We ran HSE06 on r2SCAN+rVV10 geometries on the rutile polymorph of TiO2 ((100) film strained 25% of the way to the lattice of SnO2, space group Pnn2) (remark: not checked against measurements) and found that its calculated VBM–CBM gap is 3.4 eV. When In-doped wurtzite Ga0.75Sc0.25N with In on 8.33% of cation sites (0 GPa, one Ga32Sc12In4N48 quasirandom supercell, lowest of the unconstrained ferroelectric switching paths found, 48 formula units) is calculated with HSE06 on r2SCAN+rVV10 geometries, the calculated VBM–CBM gap (at the transition state) is 3.1 eV. When magnesium- and oxygen-doped cubic rocksalt Al0.67Sc0.33N (8.33% of cation sites and 8.33% of anion sites, respectively) (no applied stress, one SQS realization with cell contents Al28Sc16Mg4N44O4) is calculated with HSE06 on r2SCAN+rVV10 geometries (remark: this method missed its lab check), the calculated VBM–CBM gap (counting any defect levels) is 2.7 eV. We ran HSE06 on r2SCAN+rVV10 geometries on layered hexagonal (held flat) ZnO with uncompensated vacancies on 4.17% of the O sites (unstrained Zn48O46 supercell) (remark: this method missed its lab check) and found that its calculated VBM–CBM gap (counting any defect levels) is 2.4 eV. When layered hexagonal phase of AlN with a lanthanum cation fraction of 8.33%, constrained to stay flat (no applied stress, one SQS realization with cell contents Al44La4N48) is calculated with HSE06 on r2SCAN+rVV10 geometries (remark: this method missed its lab check), the calculated VBM–CBM gap (counting any defect levels) is 3.6 eV. We ran GGA-PBEsol on Zn-Si codoped zincblende Al0.75Sc0.25N with 8.33% and 8.33% of the cations replaced, respectively (no applied stress, one SQS realization with cell contents Al28Sc12Si4Zn4N48) (remark: the same calculation in HSE06 missed its lab check) and found that its calculated VBM–CBM gap (counting any defect levels) is 2.0 eV. We ran LDA on Al,Ti-codoped m-HfO2 (P21/c), 6.25% Al and 3.12% Ti per cation site, compensating V_O on 1.56% of O sites (no applied stress, one SQS realization with cell contents Hf29Al2TiO63) (remark: not checked against measurements) and found that its calculated VBM–CBM gap (counting any defect levels) is 3.2 eV. We ran HSE06 on r2SCAN+rVV10 geometries on the 180° domain wall parallel to (10-10) in MgTe (wurtzite, P6_3mc) (IDB*, zigzag orientation, biaxial strain ε = +3% in the plane normal to [0001]) (remark: not checked against measurements; small changes of the gap are unreliable) and found that its calculated VBM–CBM gap (of a single domain, on the supercell's k-mesh) is 2.9 eV, its calculated VBM–CBM gap (with the walls, on the supercell's k-mesh) is 2.9 eV, its valence band maximum referenced to the monodomain VBM is 0.03 eV and its conduction band offset relative to a single domain is 0.00 eV.